Computed values

## W3GeSi5 (space group Fmm2), Mo substituting for W (next to 1 Ge and 9 Si), 1 in 9
PBEsol results
density of states within about 0.4 eV of the Fermi energy: 0.148 states/eV per atom

## trigonal TiZr$_2$N$_3$ (space group P-3m1, trigonal)
PBE results
density of states within about 0.4 eV of the Fermi energy: 0.348 states/eV per atom

## trigonal SnSi$_2$Ge$_3$ (space group P3m1, trigonal), gallium replacing silicon (site 2 of 2), 1 in 8
PBEsol results
density of states within about 0.4 eV of the Fermi energy: 0.118 states/eV per atom

## monoclinic TiGeSi (space group P2, monoclinic), scandium replacing titanium (next to 5 Ge, 5 Si and 4 Ti), 8.33% Sc
PBE results
density of states within about 0.4 eV of the Fermi energy: 0.403 states/eV per atom

## trigonal Zr$_2$TiY (space group P3m1, trigonal), lutetium replacing zirconium (site 2 of 6), 4.17% Lu
PBE results
density of states within about 0.4 eV of the Fermi energy: 1.314 states/eV per atom

## monoclinic Ni$_4$Si$_3$Ge (space group Pm, monoclinic)
PBE results
density of states within about 0.4 eV of the Fermi energy: 0.283 states/eV per atom

## TaGe2 (space group P6222)
PBE results
density of states within about 0.4 eV of the Fermi energy: 0.337 states/eV per atom
VRH shear modulus G: 105.7 GPa
modulus of elasticity (Hill average): 256.8 GPa
C11: 273.9 GPa
C12: 77.53 GPa
C13: 68.32 GPa

## CoRu2Al3 (space group P-3m1)
AM05 results
remark: doubtful
density of states within about 0.4 eV of the Fermi energy: 0.619 states/eV per atom

## HfTaCN (space group R3m), neutral H interstitial, 28-atom cell
PBE results
density of states within about 0.4 eV of the Fermi energy: 0.275 states/eV per atom

## hexagonal TiWTe$_4$ (space group P-6m2, hexagonal)
LDA results
remark: doubtful: the average over energy may be far from the value at the Fermi level itself, and can even change the other way
density of states within about 0.4 eV of the Fermi energy: 0.454 states/eV per atom

## monoclinic Be$_2$Ge$_2$As$_3$P (space group Pm, monoclinic)
PBE results
density of states within about 0.4 eV of the Fermi energy: 0.058 states/eV per atom
formation energy referenced to the R3m phases of BeGeAs$_2$ and BeGeP$_2$: 0.350 meV per atom

## Ga3Al2AsSb4 (space group Cm), neutral Sb-on-Al antisite (next to 1 As and 3 Sb), 30-atom cell
PBEsol results
density of states within about 0.4 eV of the Fermi energy: 0.118 states/eV per atom

## TiSb2 (space group I4/mcm), Cd substituting for Sb, 1 in 16
PBEsol results
density of states within about 0.4 eV of the Fermi energy: 0.551 states/eV per atom

## trigonal CSi$_2$ (space group P3m1, trigonal), neutral carbon vacancy (site 2 of 2), 24-atom cell
PBE results
density of states within about 0.4 eV of the Fermi energy: 0.296 states/eV per atom

## trigonal NbSiC$_2$ (space group P3m1, trigonal), phosphorus replacing silicon (site 1 of 3), 1 in 9
PBE results
density of states within about 0.4 eV of the Fermi energy: 0.379 states/eV per atom

## orthorhombic Al$_2$Ga$_2$Sr (space group Imm2, orthorhombic)
PBEsol results
density of states within about 0.4 eV of the Fermi energy: 0.263 states/eV per atom

## cubic Al$_7$Pt$_3$ (space group Im-3m, cubic)
LDA+SOC results
remark: doubtful: the k-mesh, or the interpolation on it, may be too coarse
density of states within about 0.4 eV of the Fermi energy: 0.265 states/eV per atom

## Sr4PtAu3As4 (space group P63/mmc), neutral Sr interstitial, 24-atom cell
PBE results
remark: doubtful
density of states within about 0.4 eV of the Fermi energy: 0.228 states/eV per atom

## monoclinic CuAuNi$_2$Fe$_2$ (space group Pm, monoclinic), zinc replacing gold, 25% Zn
AM05 results
density of states within about 0.4 eV of the Fermi energy: 0.881 states/eV per atom
spin polarization ratio near the Fermi energy: -55.25 %
total magnetization of the cell: 25.87 μB
largest single-site spin moment (m$_{max}$): 2.641 μB

## cubic Co$_7$Hf$_4$Ge$_6$ (space group Im-3m, cubic), zinc replacing cobalt (6-fold site), 1 in 14
PBEsol results
density of states within about 0.4 eV of the Fermi energy: 0.528 states/eV per atom

## monoclinic Pd$_4$SrBaAs$_4$ (space group C2/m, monoclinic)
PBE results
density of states within about 0.4 eV of the Fermi energy: 0.462 states/eV per atom

## triclinic NbTaC$_2$ (space group P1, triclinic), molybdenum replacing niobium (site 2 of 3), 1 in 6
revPBE results
density of states within about 0.4 eV of the Fermi energy: 0.332 states/eV per atom

## TiPt3Si4 (space group Pm), As substituting for Si (site 1 of 4), 1 in 16
PBE results
density of states within about 0.4 eV of the Fermi energy: 0.513 states/eV per atom

## trigonal Nb$_2$TaCN$_2$ (space group P3m1, trigonal)
SCAN results
density of states within about 0.4 eV of the Fermi energy: 0.376 states/eV per atom